Compound  Space group  Case  Method  Result
HfZr2VN4  P4mm, no. 99  biaxially strained by +2% in the (001) plane  DFT (PBE)  (001) out-of-plane strain -0.794 %
MgHgNF  P3m1, no. 156  -  SevenNet-0 (machine-learned potential)  E_f -0.72 eV per atom